Calculated properties

Calculations on Mg₂CdHgZnS₅ (Cm) with DFT (PBEsol) yield a volume of 22.7 Å³ per atom.